First-principles data

DFT-PBEsol gives monoclinic ordered CuInSi0.5Ge0.5Se4 (C2) a computed E_g (direct) of 0.794 eV.
HSE06+D3 gives PN2F5 (P1) (remark: doubtful) an electron effective mass of 2.74 m_e.
HSE06+D3 gives trigonal Sn3Zr2SSe9 (P3m1) (-1.5% uniaxial strain parallel to [11-20]) a computed E_g (direct) of 1.491 eV, an E_strained − E_unstrained of 2.023 meV per atom and an axial stress under uniaxial loading (tensile positive) of -1.664 GPa.
mBJ predicts that monoclinic ordered H3In0.5Ga0.5NF3 (Cm) (+2% biaxial strain parallel to (001)) has an electron effective mass of 0.71 m_e.
DFT-r2SCAN predicts that triclinic MnCoPd2Ni8 (P-1) (+0.8% biaxial strain parallel to (001)) has an average volume per atom of 11.8 Å3/atom.
DFT-r2SCAN predicts that tetragonal Zr4CrC2N3 (I4mm) (remark: not the ground state) has a density of states N(E) averaged over approximately E_F ± 0.2 eV of 0.274 states/eV per atom, a DOS spin polarization near E_F of 16.45 % and a maximum atom-resolved spin moment of 2.475 μ_B.
DFT-PBEsol gives CsCl-type cobalt monosilicide (-4.5% (001) biaxial strain, out-of-plane dimension fixed) a density of states N(E) averaged over approximately E_F ± 0.2 eV of 0.695 states/eV per atom, a mean Fermi velocity ⟨v_F⟩ of 3.195 10⁵ m/s, a DOS spin polarization near E_F of -36.51 %, a maximum atom-resolved spin moment of 0.367 μ_B, an E_strained − E_unstrained of 65.89 meV per atom and an avg. in-plane stress (+ = tension) of -25.90 GPa.
r2SCAN+D3(BJ) gives monoclinic aluminum niobate (-0.75% uniaxial strain parallel to [010]) a computed E_g (direct) of 4.305 eV.
r2SCAN+rVV10 predicts that HfSn2S6 (P-31m) has an average volume per atom of 23.1 Å3/atom.
SevenNet-l3i5 (machine-learned potential) gives monoclinic Sr2SnS3 (C2/c) an aggregate shear-wave velocity V_S of 2.505 km s⁻¹ and an elastic-constant Debye temperature T_D of 276.1 K.
DFT-PBEsol gives trigonal V3Si5C8 (P3m1) (lattice fixed to that of Nb3Si5C8) (remark: doubtful: the cells may be in different spin or electronic states, so their differences needn't come from the stated change) a DOS spin polarization near E_F of 13.84 %.
TASK gives tetragonal RuAl2 (I4/mmm) (-2% uniaxial strain parallel to [110]) a reflectance at 589 nm of 40.37 %, a real refractive index (589 nm) of 4.367, an imaginary refractive index (589 nm) of 0.699, a real refractive index (193 nm) of 2.138 and an imaginary refractive index (193 nm) of 2.432.
DFT-r2SCAN gives Nb4Mo8IrRh3 (Cm) (+3% biaxial strain in the (001) plane, other dimensions held) a mean NN distance of 2.610 angstrom, a shortest Mo–X distance (X in the first shell) of 2.517 angstrom and a largest Mo–ligand distance in the first coordination shell of 3.328 angstrom.
vdW-DF2 predicts that K2NiF4-type Ba2ZrO4 (+1.5% [001]/[100] shear strain) (remark: doubtful) has a hole conductivity effective mass (directional harmonic mean) of 1.801 m_e.
DFT-r2SCAN gives a 2D slab of B2NSb (ε_biax = +1.5% in plane) a wavenumber of the lowest-lying optical phonon at the Brillouin zone centre (negative if imaginary) of 135.8 cm⁻¹.
DFT-PBEsol predicts that rhombohedral Ca4S3 (R-3m) (remark: without LO-TO splitting) has a top zone-centre optical mode of 286 cm⁻¹.
DFT-HSE06 predicts that Sr3PbS4 (P4/mmm) (on the lattice of Sr3CaS4) has a computed band gap of 1.79 eV.
DFT-r2SCAN predicts that orthorhombic ordered Ga0.8Al0.2As0.2P0.8 (Imm2) has a calculated density of 4.036 g/cc, a mean NN distance of 2.374 angstrom, a unit cell dimension a of 3.889 angstrom, a b-axis length of 3.889 angstrom, a c lattice constant of 27.46 angstrom and a mean P-site bond distance (CN = 4) of 2.369 angstrom.
PET-OMat-S (machine-learned potential) predicts that tetragonal Nb2MnPd9 (P4/mmm) has a wavenumber of the lowest-lying optical phonon at the Brillouin zone centre (negative if imaginary) of 72.58 cm⁻¹.
MS0 gives MgBeSi2P4 (I-4) an average volume per atom of 18.7 Å3/atom.
HLE16 predicts that rhombohedral ordered CoPSe0.75S0.25 (R3) (remark: doubtful) has an electron effective mass of 3.73 m_e.
SCAN predicts that cubic V2Pt6B (Fm-3m) has a net magnetization of 0.55 μB/atom.
When Mn3Ge (D0_22, I4/mmm) is measured, the saturation moment per atom is 0.23 μB (298 K, composition Mn3.4Ge). PBEsol+SOC predicts that cubic Mn3Ge (Pm-3n) (remark: doubtful) has a net magnetization of 0.50 μB/atom.
DFT-HSE06 predicts that orthorhombic ordered Ga0.75Al0.25P0.5As0.5 (Fmm2) (+1.5% biaxial strain parallel to (100)) has an average volume per atom of 22.1 Å3/atom.
rev-vdW-DF2 predicts that PbSrAsBr (R3m) has an electron effective mass of 0.26 m_e.
LAK gives cubic GaFe (Pm-3m) (remark: doubtful: it relaxed to a cell whose proportions differ from the given one's by over 8%) a net magnetization of 1.30 μB/atom.
DFT-r2SCAN predicts that cubic SrCu4Sn (F-43m) has a G_Hill of 33.78 GPa, a Hill-averaged Young's modulus of 89.69 GPa, an elastic tensor component C11 of 118.6 GPa, an elastic tensor component C12 of 70.60 GPa and an elastic tensor component C44 of 42.50 GPa.
DFT-PBEsol gives orthorhombic ordered In0.8Al0.2P0.8Sb0.2 (Imm2) (-3% biaxial strain parallel to (001)) (remark: doubtful: the gap is so narrow that the bands may be crossed or inverted) a computed E_g (direct) of 0.227 eV.
mBEEF gives anti-K2NiF4-type Ca4Bi2O a formation energy per atom of -1.61 eV atom⁻¹.
As measured, SiO2 (phase not stated) has a band gap of 8.95 eV. DFT-HSE06 predicts that SiO2 (I4/m) has a computed band gap of 8.49 eV.
DFT-r2SCAN gives Sr3Tl (P4/mmm) an elastic tensor component C33 of 24.82 GPa, an elastic tensor component C44 of 13.10 GPa and a polycrystalline longitudinal sound velocity of 2.787 km s⁻¹.
DFT-r2SCAN gives monoclinic LaYAg3Zn (Cm) (-2% biaxial strain parallel to (100)) a unit cell dimension a of 10.78 angstrom, a b-axis length of 4.567 angstrom, a c lattice constant of 7.042 angstrom, a calculated density of 7.702 g/cc, a mean NN distance of 2.835 angstrom and a shortest Zn–X distance (X in the first shell) of 2.629 angstrom.